compound	space group	theory	result
Al1 B2 Fe5 Nb2	P4/mbm, tetragonal	DFT (r2SCAN)	per-atom electron population of the occupied B(2p) states 2.7; occupied B 2p band centre relative to E_F -4.27 eV
N2 O1 Zr2	P1, triclinic	DFT (r2SCAN)	per-atom electron population of the occupied Zr(4d) states 1.9; zirconium 4d band centre (filled states only, valence band top at zero) -3.17 eV; per-atom electron population of the occupied O(2p) states 4.9; oxygen 2p band centre (filled states only, valence band top at zero) -3.90 eV; per-atom electron population of the occupied N(2p) states 4.2; nitrogen 2p band centre (filled states only, valence band top at zero) -2.07 eV
B2 La3 Li1 O8	P-3m1, trigonal	DFT (r2SCAN)	per-atom electron population of the occupied La(5d) states 1.1; lanthanum 5d band centre (filled states only, valence band top at zero) -2.39 eV; per-atom electron population of the occupied La(4f) states 0.2; lanthanum 4f band centre (filled states only, valence band top at zero) -1.42 eV; per-atom electron population of the occupied B(2p) states 0.9; boron 2p band centre (filled states only, valence band top at zero) -4.23 eV
Mn2 O11 P3	P-1, triclinic	r2SCAN+U	per-atom electron population of the occupied Mn(3d) states 4.8; manganese 3d band centre (filled states only, valence band top at zero) -4.31 eV; per-atom electron population of the occupied P(3p) states 1.1; phosphorus 3p band centre (filled states only, valence band top at zero) -6.03 eV; per-atom electron population of the occupied O(2p) states 5.0; oxygen 2p band centre (filled states only, valence band top at zero) -3.77 eV
Ag2 Ca2 Sn1	P4/mbm, tetragonal	DFT (r2SCAN)	per-atom electron population of the occupied Ag(4d) states 9.9; occupied Ag 4d band centre relative to E_F -5.24 eV; per-atom electron population of the occupied Sn(5s) states 1.8; occupied Sn 5s band centre relative to E_F -7.17 eV; per-atom electron population of the occupied Sn(5p) states 3.7; occupied Sn 5p band centre relative to E_F -2.03 eV
C4H10BClN2O	P-1, triclinic	r2SCAN+rVV10	per-atom electron population of the occupied O(2p) states 4.3; oxygen 2p band centre (filled states only, valence band top at zero) -3.20 eV; per-atom electron population of the occupied N(2p) states 3.5; nitrogen 2p band centre (filled states only, valence band top at zero) -3.95 eV; per-atom electron population of the occupied Cl(3p) states 5.1; chlorine 3p band centre (filled states only, valence band top at zero) -1.68 eV
Ag1 H2 P1 S4	P1, triclinic	DFT (r2SCAN)	per-atom electron population of the occupied Ag(4d) states 9.9; silver 4d band centre (filled states only, valence band top at zero) -2.65 eV; per-atom electron population of the occupied P(3p) states 2.8; per-atom electron population of the occupied H(1s) states 0.6; hydrogen 1s band centre (filled states only, valence band top at zero) -6.04 eV; per-atom electron population of the occupied S(3p) states 4.5
TlAgV2O6	C2/c	DFT (r2SCAN)	per-atom electron population of the occupied Tl(6s) states 1.9; thallium 6s band centre (filled states only, valence band top at zero) -2.82 eV; per-atom electron population of the occupied Tl(6p) states 0.5; thallium 6p band centre (filled states only, valence band top at zero) -3.64 eV; per-atom electron population of the occupied Ag(4d) states 9.8; silver 4d band centre (filled states only, valence band top at zero) -1.20 eV